DFT results

1. CsC5 (C2/c): r2SCAN+rVV10 formation energy -0.06 eV/atom
2. CoCrO4 (P622): r2SCAN+U+rVV10 formation energy -1.42 eV/atom
3. Ta4InB4 (Cmcm): r2SCAN formation energy -0.70 eV/atom
4. Ac2SeS (R-3m): r2SCAN formation energy -2.22 eV/atom